When the reaction PH3(g) → PH2* + H* (dissociative adsorption) at the two atoms of one dimer (bare Si and bare Si) on clean Si(001)-(2×1) with one P atom in the nearest equivalent top-layer site not bonded to the reaction site (2.36 nm² cell) is calculated with transition-state theory on RPBE//r2SCAN+rVV10 (remark: r2SCAN+rVV10 missed its lab check on barriers), the log10 of the rate in s⁻¹ per unoccupied site for gas-phase reactant at 1 Torr crossing the barrier at 600 °C is 2.3, the log10 of the rate in s⁻¹ per unoccupied site for gas-phase reactant at 1 Torr crossing the barrier at 800 °C is 2.4 and the log10 of the rate in s⁻¹ per unoccupied site for gas-phase reactant at 1 Torr crossing the barrier at 1000 °C is 2.4.
When the reaction N-Hf(NH2)(NMe2)2* + NH3 → N-Hf(NH2)2(NMe2)* + HNMe2 (co-reactant's ligand exchange; following N-H* + Hf(NMe2)4 → N-Hf(NMe2)3* + HNMe2 and then N-Hf(NMe2)3* + NH3 → N-Hf(NH2)(NMe2)2* + HNMe2; the grafted Hf is bonded to one NH and one NH2 of the surface) on β-Si3N4(0001) with 6.0 surface NH2 and 6.0 surface NH species per square nanometre (1.50 nm² cell) is calculated with transition-state theory on rev-vdW-DF2//r2SCAN+rVV10 (remark: r2SCAN+rVV10 missed its lab check on barriers; the products lie above the transition state), the log10 of the surface reaction rate constant in s⁻¹, starting from the adsorbed state, at 300 °C is 7.7 and the log10 of the surface reaction rate constant in s⁻¹, starting from the adsorbed state, at 400 °C is 8.5.
When an isolated pair of neutral Sr and Au atoms (lowest electronic state found, spin-unrestricted) is calculated with scalar-relativistic r2SCAN, the ⟨S²⟩ at 1.4 Å is 0.76, the ⟨S²⟩ at 1.5 Å is 0.76, the ⟨S²⟩ at 1.6 Å is 0.75, the ⟨S²⟩ at 1.8 Å is 0.75, the ⟨S²⟩ at 2 Å is 0.75 and the ⟨S²⟩ at 2.2 Å is 0.75.
We ran r2SCAN+rVV10 on AlMe2Cl adsorbed on hydroxylated monoclinic ZrO2(-111), with 2.3 terminal OH, 2.3 bridging OH and 2.3 H2O per nm² (coverage 0.75 per nm², intact) (remark: a bond of the surface opens) and found that its Bader net charge on the adsorbed molecule or its fragments is 0.06 e and its vacuum-level change caused by the adsorbate is 0.17 eV.
When a C atom (bonded to 3 H and C; one of 3 alike) of intact adsorbed AlEt3 on O-terminated TiN(111) (1 ML of O on the sites of the next N layer, with H on one third of the O atoms) (coverage 1.08 per nm²) is calculated with r2SCAN on r2SCAN+rVV10 geometries (remark: an idealized termination; the hole is probably overscreened in this small cell), the final-state partial charge on C from Bader analysis, including the charge of the core hole is -1.08 e and the extra electrons in the adsorbate's Bader volumes with the core hole relative to the ground state (overestimate of charge transfer) is 0.18.
When an O atom (in C6H20HfN3O3Sn; bonded to Sn and Hf; accepting an H bond from O) of the adsorbed product of the step Hf-O-H* + Sn(NMe2)4 → Hf-O-Sn(NMe2)3* + HNMe2 (earlier: HfCl4 binds at O-H and loses Cl as HCl, then H2O replaces the grafted group's Cl with OH, releasing HCl (three times)) on α-cristobalite SiO2(101) with 4.9 single silanols per nm² (coverage 0.61 per nm²) is calculated with r2SCAN+rVV10 (remark: the product may have lower forms), the O–Sn bond length is 1.97 Å, the O–Hf bond length is 2.02 Å, the H···acceptor distance of the hydrogen bond accepted from O is 1.59 Å and the vertical offset Δz from the highest non-H atom of the pre-adsorption surface is 1.3 Å.
When an O atom (bonded to 1 In and 3 Zn; 3.12 Å from the defect) at interstitial H (charge -1; as H on metal; nearest metals Zn at 1.6 Å, In at 2.1 Å, Ga at 2.3 Å, Ga at 2.9 Å and Ga at 3.0 Å) in melt-quenched amorphous InGaZnO4 (quench rate 270 K/ps) is calculated with LAK on r2SCAN geometries (remark: such values missed their lab check; a learned potential made the glass; usually not the lowest form at this charge), the nuclear quadrupole coupling constant C_Q of ¹⁷O is 2.30 MHz.
We ran r2SCAN+rVV10 on the reaction O-H* + Mo(cht)(CO)3 → O-Mo(CO)3(cht·H)* (Mo(cht)(CO)3 = tricarbonyl(cycloheptatriene)molybdenum) on amorphous MoO3 with 4.1 OH per nm² (a model of molybdenum's native oxide) (1.46 nm² cell) (remark: its electronic state is in doubt; one patch of a glass that a learned potential made) and found that its lower bound on ν_imag of the transition state is 1260 cm^-1.
When the reaction SiCl2OC(CH3)(CHC(CH3)(O))* → acac* + SiCl2* on Ni/Si-terminated NiSi(010) (axes b < a < c) (acac: acetylacetonate) is calculated with rev-vdW-DF2 (remark: the barrier may be too low, as DFT didn't follow the whole path), the transition-state O–Si bond length for the bond being broken is 2.66 Å, the magnitude of the imaginary frequency at the transition state in the rigid-slab approximation is 10 cm^-1, the Bader charge on the adsorbate in the transition state (net) is -2.05 e and the zero-point energy correction to the forward activation energy is -0.03 eV.
We ran r2SCAN on r2SCAN+rVV10 geometries on a surface Mo atom (bonded to 2 O, H and 10 Mo; 1.1 Å below the adsorbate-free surface's top heavy atom) beside reacted HBr (split into Br (on Mo) and H (on Mo)) on Mo(110)-(2×1) with 0.5 ML of O in threefold hollow sites (coverage 0.89 per nm²) (remark: other products may be lower) and found that its ground-state Bader charge of Mo is 0.74 e and its final-state partial charge on Mo from Bader analysis, including the charge of the core hole is 0.27 e.
We ran PBEsol on HSE06 geometries on interstitial H (charge +1; 1.2 Å into the amorphous SiO2 from the interface; nearest its centre are H at 0.0 Å, O at 1.0 Å and Si at 2.3 Å) in a stack of SiO2 on Si(110) (remark: atoms' shifts narrowly missed their lab check; one small model of the interface) and found that its initial-state contribution to the defect-induced O 1s binding-energy shift of an atom 2.7 Å from the defect's center is 0.98 eV, its initial-state contribution to the defect-induced Si 2p binding-energy shift of an atom 3.1 Å from the defect's center is 0.49 eV, its defect-induced O 1s BE shift without final-state effects (mean of 2 atoms 3.2 Å from the defect center) is 0.40 eV, its initial-state contribution to the defect-induced O 1s binding-energy shift of an atom 3.3 Å from the defect's center is 0.87 eV, its initial-state contribution to the defect-induced Si 2p binding-energy shift of an atom 3.3 Å from the defect's center is 0.67 eV and its defect-induced Si 2p BE shift without final-state effects (mean of 2 atoms 3.4 Å from the defect center) is 0.42 eV.
We ran PBEsol on r2SCAN+rVV10 geometries on Sc substituting for Al paired with an N vacancy at the 180° domain wall on (10-10) in wurtzite AlN (the zigzag inversion boundary IDB*, charge +1, defect at (0.333, 0.667, 0) and (0.667, 0.333, 0) of the non-polar parent's cell, one defect per 93 Å² of wall, wall moving held flat) (remark: not checked against measurements; uncorrected for its images' field, which can attract the wall) and found that its domain-wall step barrier through the defect, easier direction is 2.112 eV, its harder-direction activation barrier for a domain-wall step across the defect is 2.188 eV, its highest overall energy barrier for domain-wall motion past the defect in the easier direction is 3.113 eV and its highest overall energy barrier for domain-wall motion past the defect in the harder direction is 3.128 eV.
When W in place of one Al atom 1.1 Å below the Al-terminated Al3Ti(110) surface is calculated with r2SCAN+rVV10 on rescaled rev-vdW-DF2 geometries (remark: the same calculation in rev-vdW-DF2 missed its lab check on pure metals), the W_Al defect formation energy with chemical potentials from solid W and solid Al is 0.97 eV and the ΔE_seg (this site minus the equivalent site at 4.0 Å depth) is -0.19 eV.
We ran HSE06 on r2SCAN+rVV10 geometries on α-PbO2-type TiO2 with 2 Dy substituted for Ti and 1 O vacancy per 16 formula units (lowest arrangement found, stress-free) (remark: the same calculation in r2SCAN+rVV10 missed its lab check; the rutile cell is partly reconstructed; the rutile cell can't hold a distortion that may lower it; the α-PbO2-type cell is partly reconstructed; these methods wrongly put other TiO2 phases below rutile; the α-PbO2-type cell's phonons weren't tested) and found that its ΔE vs. rutile is -33.4 meV per formula unit.
When wurtzite GaN doped with 8.33% La on the cation sites (stress-free, one quasi-random Ga44La4N48 cell, uniform polarization reversal through the layered hexagonal structure) is calculated with DFT (LDA) (remark: not checked against measurements), the ferroelectric switching barrier is 424.6 meV per formula unit, the ΔE between final and initial polarization states, E_final − E_initial, with dopants kept on their original sites is 1.2 meV per formula unit and the P_s = ΔP/2 along the c axis is 128.6 μC/cm2.
When Ti2InC (titanium indium carbide) (P63/mmc) is calculated with RPBE (remark: not checked against measurements), the ρ₀λ product along a (constant mean free path approximation) is 15.1 ×10⁻¹⁶ Ω m², the ρ₀λ product along c (constant mean free path approximation) is 80.7 ×10⁻¹⁶ Ω m² and the product of bulk resistivity and electron mean free path, averaged over current directions, with constant mean free path is 20.7 ×10⁻¹⁶ Ω m².
When the reaction O-H* + Mo(NtBu)2(NMe2)2 → O-Mo(NtBu)2(NMe2)* + HNMe2 (Mo(NtBu)2(NMe2)2 = bis(tert-butylimido)bis(dimethylamido)molybdenum) on Cu2O(100) with 5.6 bridging OH per nm² (a model of copper's native oxide) (1.43 nm² cell, gas at 10 Pa) is calculated with transition-state theory on r2SCAN+rVV10 (remark: this method missed its lab check on sticking probabilities), the Arrhenius activation energy referenced to the adsorbed state at 250 °C is 0.26 eV, the log10 of the frequency factor for reaction of the adsorbed molecule in s⁻¹ at 250 °C is 10.8, the log10(k/s⁻¹) from the adsorbed state at 250 °C is 8.3, the log10 k_r (reverse reaction, k_r in s⁻¹) at 250 °C is 4.3 and the log10 of the reactive sticking coefficient at 250 °C is -0.6.
When V_Si in β-silicon carbide (3C polytype, charge +1, spin 1/2, about C2v symmetry, nucleus: Si with 4 C at 1.87 to 1.90 Å, 3.72 Å from the atom with the most spin, mean of 2 alike) is calculated with DD-PBE0 on HSE06 geometries (remark: a lower, rearranged state exists; the state is in doubt; may be spin-contaminated; the isotropic part lacks core polarization), the A_iso(²⁹Si) is -9.20 MHz and the anisotropic ²⁹Si hyperfine constant b (A∥ = a + 2b) is -1.01 MHz.
When the gas-phase dissociation Hf(NH2)(NMe2)⁺ → Hf(NH2) + NMe2⁺ is calculated with ωB97M-V//ωB97X-D3(BJ) (remark: not checked against measurements; a ground state's spin is unsure; the ion is taken intact, though it has a lower isomer), the dissociation energy at 0 K is 6.58 eV.
When the reaction SiH2CH3* + H* → SiH2* + CH4(g) (elimination from an adsorbed fragment; the group's CH3 leaves with the other site's H) at neighbouring atoms of two dimers in one row (Ge-SiH2CH3 and Ge-H) on otherwise H-terminated Si(001)-(2×1) (2.36 nm² cell) is calculated with HSE06-D3(BJ)//r2SCAN+rVV10 (remark: not checked against measurements; the path's product lies well above the lowest), the reverse barrier from the adsorbed products is 0.55 eV.
When an extra Li atom in hydrogenated amorphous silicon nitride (SiN:H) with 20% H (charge +1, Fermi level at mid-gap, mean over cells' lowest sites) is calculated with PBEsol on r2SCAN geometries (remark: not checked against measurements; the glass is a bond-switching model; the glass settled further in some cells), the dissolution energy relative to bulk Li is -1.19 eV and the solution energy relative to a free Li atom is -2.87 eV.
When the reaction Ru(PhEt)(chd)* → Ru(cyclo[CH2CHCHCHCHCH])(PhEt)* + H* on Ru(0001) precovered with 3.8 NH per nm² (1.59 nm² cell, PhEt: ethylbenzene, chd: 1,3-cyclohexadiene) is calculated with harmonic transition-state theory on RPBE//rev-vdW-DF2 (remark: may be too fast, as any rise to the separated fragments isn't counted; the reactant is unbound in this method, so this means little), the log₁₀ of the forward rate constant k_f (s⁻¹) at 200 °C is 7.9, the log₁₀ of the forward rate constant k_f (s⁻¹) at 300 °C is 8.8 and the log₁₀ of the forward rate constant k_f (s⁻¹) at 400 °C is 9.4.
When the Σ = 17 symmetrical [001] tilt boundary on the (410) plane in f.c.c. silver is calculated with RPBE (remark: not checked against measurements), the work of separation (W_sep) is 0.90 J m-2.
When the Br-loss channel forming FeBr(CO)2⁻ in DEA to gaseous FeBr2(CO)2 is calculated with ωB97M-V//ωB97X-D3(BJ) (remark: not checked against measurements; spin-contaminated), the 0 K thermochemical limit for the reaction is 0.92 eV.
When TaF5(ad) + Al(N(CH3)2)2(ad) → TaF4(ad) + Al(N(CH3)2)2F(ad) on Al3Ta(110) (Al-terminated) is calculated with RPBE//rev-vdW-DF2, the activation energy relative to the separately adsorbed reactants is 0.20 eV.
We ran r2SCAN-D4//ωB97X-D3(BJ) on the gas-phase dissociative ionization e⁻ + NiCl2(AsH3) → NiCl(AsH3) + Cl⁺ + 2 e⁻ (remark: not checked against measurements; the double hybrid and the other functionals disagree) and found that its 0 K thermochemical limit for the reaction is 16.34 eV.
When one Mg atom on free-standing monolayer h-BN with a six-atom hole (one ring) is calculated with HSE06+rVV10 on r2SCAN+rVV10 geometries (remark: the same calculation in r2SCAN+rVV10 missed its lab check), the −ΔE_ads at the most stable site, relative to the free atom is 3.76 eV and the ΔE at the most stable site, relative to an adatom on the defect-free sheet is -3.59 eV.
When the A step (close-packed, with a square microfacet) on the (111) surface of CoSi2 (fluorite structure, unreconstructed, terrace ending in a whole Si-Co-Si layer, one layer high, from the vicinal (112) surface with terraces 8.7 Å wide, second lowest-energy edge termination in PBEsol at midway chemical potentials, whose least coordinated atom is Si with 5 neighbours, stoichiometric) is calculated with LDA on rescaled PBEsol geometries (remark: the same calculation in r2SCAN+rVV10 missed its lab check), the E_step per period along the step is 1291 meV and the step formation energy β per unit length is 345.3 meV/Å.
We ran DFT-r2SCAN on Th at the coincidence interface of Ir(111) with TiN(001) (one solute atom per 1.02 nm², matched at 16:11 surface cells, rotated by 4.3°, TiN strained by 3.6% and 0.3%) (remark: not checked against measurements; an idealized interface, with no sites tried inside the TiN) and found that its surface segregation energy E_seg^surf relative to substitution in bulk Ir, solute on the TiN fracture surface (negative if bound) is 1.28 eV.
When the dissociation of adsorbed SiClCH3 into adsorbed SiCH3 and Cl on the Co/Si-terminated CoSi(100) surface is calculated with harmonic transition-state theory on r2SCAN+rVV10//rev-vdW-DF2 (remark: the same calculation in rev-vdW-DF2 missed its lab check on barriers; the slab's lower magnetic state isn't used), the log₁₀ of the forward rate constant k_f (s⁻¹) at 200 °C is 10.8, the log₁₀ of the forward rate constant k_f (s⁻¹) at 300 °C is 11.1, the log₁₀ of the forward rate constant k_f (s⁻¹) at 400 °C is 11.4 and the log10(k_rev/s⁻¹) at 300 °C, per site at unit coverages is 11.5.
When an unsupported (001) film with a thickness of 1.95 nm, made of tungsten disilicide (WSi2) (I4/mmm) (15 atomic layers, both faces Si-terminated and cut 1.29 Å above the next W layer, 300 K, current along [010]) is calculated with PBEsol on rescaled r2SCAN geometries (remark: not checked against measurements), the ballistic electrical conductance per unit width with a rigid -0.2 eV shift of the Fermi level is 9.70 G₀/nm, the ballistic electrical conductance per unit width with a rigid -0.1 eV shift of the Fermi level is 7.81 G₀/nm, the ballistic electrical conductance per unit width with a rigid +0.1 eV shift of the Fermi level is 7.54 G₀/nm and the ballistic electrical conductance per unit width with a rigid +0.2 eV shift of the Fermi level is 9.98 G₀/nm.
When the reaction Al-O + H2O → Al-OH + H-O of one molecule with one Al-O bond in Al2O3 in non-crystalline form (at one 1.72 Å bond picked for a low transition state, with the attacked Al bonded to 4 O, and the leaving O to 3 Al at angles of 127° and 148° to the bond) is calculated with r2SCAN+rVV10 (remark: this method missed its lab check on reaction energies; a learned potential made the glass; other bonds change too; the search is unsure in glasses with a metal; the attacked bond doesn't fully break; includes a lasting rearrangement of the glass), the free energy change of the reaction at 25 °C with every gaseous species at 1 bar is -0.41 eV, the free energy change of the reaction at 400 °C with every gaseous species at 1 bar is 0.24 eV and the free energy change of the reaction at 900 °C with every gaseous species at 1 bar is 1.07 eV.